SevenNet-l3i5 (machine-learned potential) gives Ge3Ni7Si (space group P-6m2) a C44 of 30.49 GPa, a Poisson's ratio from the Hill-averaged bulk and shear moduli of 0.402, a polycrystalline longitudinal sound velocity of 5.337 km/s, a polycrystalline transverse sound velocity of 2.156 km/s and a Debye temperature derived from elastic moduli of 316.2 K.